Calculated properties

With HSE06, we obtain for MnHgF2 (C2/m) (+1% equibiaxial strain in (001)) a maximum spin magnetic moment on a single atom of 4.647 μ_B. With PET-OMAD-S (machine-learned potential), we obtain for HgPbTe2 (P63mc) a formation energy from the elements of -0.11 eV atom⁻¹. Calculations on C5FeS5 (C2/c) (at 6 GPa) with rMGGAC yield a calculated minimum direct band gap of 1.666 eV. With PET-OMat-S+D3(BJ) (machine-learned potential), we obtain for Ca3YNP2 (Immm) (-0.75% axial strain in the [001] direction) a mean atomic volume of 21.5 Å^3/atom. With PBEsol, we obtain for Sc3N (R-3c) (-1% equibiaxial strain in (10-10)) a mean atomic volume of 17.3 Å^3/atom. With LDA, we obtain for Tl2CuMnCl6 (C2/m) (spins up-up-down) (remark: doubtful) an energy relative to the ferromagnetically initialized state of 61.94 meV per Mn atom. Calculations on Sn3O4 (tritin tetroxide) (P21/c) with r²SCAN+rVV10 yield a lattice parameter a of 8.124 Å, a unit-cell edge length b of 4.846 Å, a unit cell dimension c of 5.762 Å, a calculated density of 6.172 g cm⁻³, a nearest-neighbor distance averaged over all atoms of 2.070 Å and a lattice parameter β (conventional cell) of 94.83 °. Calculations on In3Al2N2As3 (Imm2) with r2SCAN yield a calculated bandgap of 0.00 eV.